First-principles data

Task: estimate the rev-vdW-DF2//r²SCAN+rVV10 result for the reaction Bi (adatom) + Si (top layer) → Bi (top layer) + Si (adatom) (an adatom's exchange into the top layer) on clean Si(001)-(2×1) surface, ε_xx = ε_yy = −3.0% (2.22 nm² cell) (remark: not checked against measurements).
Answer: energy barrier 1.07 eV and reverse barrier 1.11 eV

Q: What does HSE06-D3(BJ)//r²SCAN+rVV10 with a CCSD(T) cluster correction give for the etch step (*Ge)2(*GeH)Ge(OH) + HF(g) → (*Ge)2(*GeH)GeF + H2O(g) (HF replacing OH) on Ge(100)-(2×1), with one OH and one H on each dimer, and every OH on the same side of the row (at the Ge that starts bonded to O at 1.80, Ge at 2.44, Ge at 2.45 and Ge at 2.52 Å, whose 1.80 Å bond breaks, 1.28 nm² cell) (remark: r2SCAN+rVV10 missed its lab check on barriers)?
A: The activation barrier relative to the adsorbed reactants is 0.76 eV, the ΔE‡ measured from the separated reactants is 0.09 eV, the ΔE‡_rev (adsorbed products → TS) is 0.79 eV and the overall activation barrier including desorption (largest uphill energy difference from any state to a later one) is 0.76 eV.

Q: What does HSE06-D3(BJ)//r²SCAN+rVV10 give for the reaction O-AlMeCl* + H2O → O-AlCl(OH)* + CH4 (co-reactant's ligand exchange; following O-H* + AlMe2Cl → O-AlMeCl* + CH4; the grafted Al is bonded to one O and one OH of the surface) on amorphous HfO₂ surface with 6.7 OH groups per square nanometer (1.19 nm² cell) (remark: r2SCAN+rVV10 missed its lab check on barriers; one patch of a glass that a learned potential made; the barrier may be largely the molecule's release from another site)?
A: The energy barrier relative to the adsorbed reactants is 1.07 eV, the E(TS) − E(separated reactants) is 0.32 eV and the ΔE‡_rev (adsorbed products → TS) is 2.32 eV.

Q: What does RPBE//r²SCAN+rVV10 give for the etch step CF4(g) → CF3 (near the surface, with no covalent bond to it) + F (on 3 Co) (CF4 breaking its C-F bond) on clean Co(0001) surface (0.84 nm² cell) (remark: not checked against measurements)?
A: The activation barrier relative to the adsorbed state is 1.66 eV, the energy of the TS referenced to the separated reactants is 1.82 eV, the reverse barrier is 0.30 eV and the E_a,overall (largest rise from any state to a later one) is 1.82 eV.

Q: What does r²SCAN+rVV10 give for the reaction Ga(CH3)3(g) → Ga(CH3)2* + CH3* (dissociative adsorption) at the two atoms of one dimer (bare As and bare As) on clean AlAs(001)-c(4×4)β (the dimer is the middle one of its block, 1.28 nm² cell) (remark: this method missed its lab check on barriers; a lower path may exist)?
A: The activation barrier relative to the adsorbed state is 1.37 eV, the apparent barrier referenced to separated reactants is 0.76 eV, the reverse barrier is 1.94 eV and the E_a,overall (largest energy increase from any state to a later one) is 1.37 eV.

Task: estimate the HSE06-D3(BJ)//r²SCAN+rVV10 with a ωB97M-V cluster correction result for the reaction O-Mg(C5H5)* + N2H4 → O-Mg(NHNH2)* + CpH (co-reactant's ligand exchange; following O-H* + MgCp2 → O-Mg(C5H5)* + CpH; the grafted Mg is bonded to one O and one OH of the surface) on α-cristobalite SiO2(101) with 4.9 single silanols per nm² (1.63 nm² cell) (remark: r2SCAN+rVV10 missed its lab check on barriers; a lower path may exist).
Answer: energy barrier relative to the adsorbed reactants 1.38 eV and E(TS) − E(separated reactants) 0.29 eV

Q: What does rev-vdW-DF2//r²SCAN+rVV10 give for the reaction Ti(NMe2)4 → Ti(NMe2)3* + NMe2* (dissociative adsorption) on bare Ag(111) (1.15 nm² cell) (remark: r2SCAN+rVV10 missed its lab check on barriers)?
A: The activation barrier relative to the adsorbed state is 1.23 eV, the apparent barrier referenced to separated reactants is 0.46 eV, the reverse barrier is 0.49 eV and the E_a,overall (largest energy increase from any state to a later one) is 1.23 eV.

Q: What does r²SCAN+rVV10 give for the reaction AlCl3(g) → AlCl2* + Cl* (dissociative adsorption; AlCl2 goes to the N atom and Cl to the In atom) at two bonded surface atoms (bare In and bare N) on clean (101̄0) face of InN (1.61 nm² cell) (remark: this method missed its lab check on barriers; the saddle may be that of another motion)?
A: The activation barrier relative to the adsorbed state is 0.53 eV, the apparent barrier referenced to separated reactants is -3.29 eV and the reverse barrier is 0.90 eV.

Task: estimate the r²SCAN+rVV10 result for the etch step HF(g) → F (on 3 Ti) + H (on 3 Ti) (HF breaking its H-F bond) on clean TiN(111), Ti-terminated (0.93 nm² cell) (remark: not checked against measurements; its electronic state is in doubt; r2SCAN+rVV10's magnetism here may be an artefact).
Answer: activation barrier relative to the adsorbed state 0.01 eV, energy of the TS referenced to the separated reactants -0.55 eV and reverse barrier 3.23 eV

Q: What does HSE06-D3(BJ)//r²SCAN+rVV10 give for the etch step (*Si)SiI3 + HI(g) → *SiH + SiI4(g) (HI breaking the last Si-Si back bond; once the site has reacted with 2 HI) on (111) surface of silicon with every outermost atom terminated by a single hydrogen atom (1.15 nm² cell) (remark: r2SCAN+rVV10 missed its lab check on barriers; a lower path may exist; other bonds change too)?
A: The activation barrier relative to the adsorbed reactants is 1.68 eV, the ΔE‡ measured from the separated reactants is 1.31 eV and the overall activation barrier including desorption (largest uphill energy difference from any state to a later one) is 1.68 eV.

Q: What does r²SCAN+rVV10 give for the reaction O-H* + O-Ga(OH)2* → (O)2Ga(OH)* + H2O (condensation; following O-H* + GaMe3 → O-GaMe2* + CH4 and then O-GaMe2* + H2O → O-GaMe(OH)* + CH4 and then O-GaMe(OH)* + H2O → O-Ga(OH)2* + CH4; the grafted Ga is bonded to one O and one OH of the surface) on hydroxylated α-Al₂O₃(0001) surface with 15.3 nm⁻² of bridging OH (1.37 nm² cell) (remark: not checked against measurements)?
A: The energy barrier is 0.80 eV and the ΔE‡_rev (adsorbed products → TS) is 0.46 eV.

Q: What does ωB97M-V//r²SCAN+rVV10 give for the etch step SF4(g) → 2 F (each on 1 In) + SF2 (on 1 As) (SF4 breaking its S-F bond) on InAs (110) surface, no adsorbates (1.57 nm² cell) (remark: not checked against measurements; the saddle may be that of another motion)?
A: The reaction barrier with respect to the path's starting point is 0.19 eV, the energy of the TS referenced to the separated reactants is -0.27 eV and the reverse barrier is 0.97 eV.